The (331) surface of Pt8Cu7In3 in Cmmm was studied in r²SCAN+rVV10, where its vacuum work function equals 5.00 eV.
The (10-11) surface of hexagonal MgIrB in P6_222, hexagonal was studied in r2SCAN, where its vacuum work function equals 3.90 eV.